Calculated properties

r2SCAN+rVV10+SOC predicts that substitutional S on the Pd site in a freestanding pentagonal PdS$_2$ monolayer (remark: such values missed their lab check) has a (+/0) charge transition level above the VBM of -0.33 eV, a (+/0) charge transition level below the CBM of 1.74 eV, an ε(+1/0) vs. vacuum of -6.07 eV, a (0/-) charge transition level above the VBM of 1.93 eV, a (0/-) charge transition level below the CBM of -0.51 eV and an ε(0/-1) vs. vacuum of -3.82 eV.
DD-RSH-CAM gives a Sn atom occupying a C lattice site in 4H-SiC (on the 2b site with 4 Si neighbours at a mean 1.88 Å) (remark: a charge may not be stable) a (3+/2+) charge transition level above the VBM of 0.24 eV and a (3+/2+) charge transition level below the CBM of 3.10 eV.
HSE06 hybrid DFT gives B on S's site in 2H-MoS2 (P63/mmc) (remark: may be too deep) a (0/-) charge transition level above the VBM of 0.10 eV and a (0/-) charge transition level below the CBM of 1.34 eV.
r2SCAN meta-GGA predicts that Al on Ga's site next to a vacancy of O in InGaZnO4 (P2/m) (with its cations ordered, on the O site with 1 Ga + 3 In neighbours at a mean 2.15 Å, net spin 1 μB at charge +1 and 0 μB at charge 0, in a metastable form at charge 0) (remark: one charge is never the lowest (negative U); the pair isn't bound at some charges; one charge would lose its carrier to a band; this method missed its lab check) has a (+/0) charge transition level above the VBM of 1.88 eV and a (+/0) charge transition level below the CBM of -0.09 eV.
In experiments on Si (Fd-3m), the defect level above the valence band is 0.18 eV (single crystal, for Nb, double donor, interstitial, DLTS). DD-r2SCAN predicts that a Nb interstitial in Si-I (in its lowest form at each charge) (remark: the spin is unsure) has a (2+/+) charge transition level above the VBM of 0.19 eV, a pressure derivative of the (+2/+1) level position above the valence-band maximum of -15 meV/GPa and a pressure coefficient of the energy separation from the (+2/+1) level up to the CBM of -2 meV/GPa.
DD-RSH-CAM predicts that a vanadium atom occupying a Ga lattice site in monoclinic Ga$_2$O$_3$ (on the 4i site with 6 O neighbours at a mean 2.00 Å) (remark: less sure for a partly filled d or f shell; a charge may not be stable; the host's gap may be too wide; this method missed its lab check) has a (0/-) charge transition level above the VBM of 5.72 eV and a (0/-) charge transition level below the CBM of 0.03 eV.
HSE06 hybrid DFT predicts that O interstitial in amorphous Ga-Zn-O (Ga:Zn = 2:1) (at a site where it rests at charge 0 as a peroxide ion, with O bonded to Ga at 1.94 Å, Ga at 1.96 Å, and O bonded to Ga at 1.89 Å, Zn at 2.33 Å) (remark: a learned potential made the glass; not checked against measurements, and a related check on crystals missed; one site in one model) has a (0/2-) charge transition level above the VBM of 1.19 eV.
r2SCAN with HSE06 band edges predicts that a Ti interstitial in polar orthorhombic ZrO$_2$ (remark: a lower state may be missing; less sure for a partly filled d or f shell; the host's gap may be too narrow) has a (4+/3+) charge transition level above the VBM of 2.78 eV, a (4+/3+) charge transition level below the CBM of 2.72 eV, a (3+/2+) charge transition level above the VBM of 3.26 eV and a (3+/2+) charge transition level below the CBM of 2.23 eV.
HSE06 hybrid DFT predicts that a C interstitial in 1T-HfS$_2$ (remark: a lower state may be missing; this method missed its lab check) has a (4+/3+) charge transition level above the VBM of 0.43 eV, a (4+/3+) charge transition level below the CBM of 1.40 eV, a (3+/0) charge transition level above the VBM of 0.64 eV and a (3+/0) charge transition level below the CBM of 1.20 eV.
r2SCAN meta-GGA gives a vacancy of O next to a vacancy of O in wurtzite ZnO (P63mc) (net spin 1 μB at charge +3 and 0 μB at charge +2) (remark: one charge is never the lowest (negative U); the pair isn't bound at some charges; one charge would lose its carrier to a band; this method missed its lab check) a (3+/2+) charge transition level above the VBM of -0.49 eV and a (3+/2+) charge transition level below the CBM of 1.75 eV.
rev-vdW-DF2 predicts that Fe interstitial inside the layer of free-standing monolayer 2H-WS$_2$ (remark: the same atoms are lower as another defect; one charge is never the lowest in HSE06 (negative U); such values missed their lab check) has a (+/0) charge transition level above the VBM of 0.63 eV, a (+/0) charge transition level below the CBM of 1.23 eV, an ε(+1/0) vs. vacuum of -5.29 eV, a (0/-) charge transition level above the VBM of 1.08 eV, a (0/-) charge transition level below the CBM of 0.79 eV and an ε(0/-1) vs. vacuum of -4.85 eV.
HSE06 hybrid DFT gives free-standing InSe monolayer with Sb at the In site (remark: such values missed their lab check) a (0/-) charge transition level above the VBM of 2.34 eV, a (0/-) charge transition level below the CBM of -0.07 eV, an ε(0/-1) vs. vacuum of -4.10 eV, a (-/2-) charge transition level above the VBM of 2.86 eV, a (-/2-) charge transition level below the CBM of -0.59 eV and an ε(-1/-2) vs. vacuum of -3.58 eV.